Calculated properties

- orthorhombic SrFe₂SiO₅ (space group P2₁2₁2₁, no. 19): r2SCAN+U largest atomic magnetic moment 3.31 μB, magnetic polarization J 0.00 T, FM stabilisation energy against the most favourable competing order -34 meV per magnetic atom
- rhombohedral double perovskite Sr₂CrOsO₆, element: Cr: r2SCAN+U+V (U and V by linear response) Eg (r2SCAN+U+V) 2.51 eV
- orthorhombic bromine trifluoride (BrF₃) (space group Cmc2₁, no. 36): r2SCAN+rVV10 D_calc 3.81 g cm⁻³, ΔE vs. competing phases -27 meV/atom, crystal binding energy relative to isolated atoms 1.99 eV/atom
- LaPdBi2 (space group P4/nmm): r2SCAN+rVV10 theoretical bandgap energy 0.00 eV